According to r2SCAN+rVV10, Au1 In1 Te4 Zn2 in Pc has a net moment of 0.00 μB/atom.